{"formula": "P at the Σ5 symmetric tilt grain boundary with [001] tilt axis and (210) GB plane in bcc Mo", "case": "one impurity atom per 0.89 nm²", "xc": "RPBE", "remark": "the same calculation in r2SCAN missed its lab check", "segregation energy from a substitutional site in bulk Mo (negative if bound) (most stable site) [eV]": -2.33}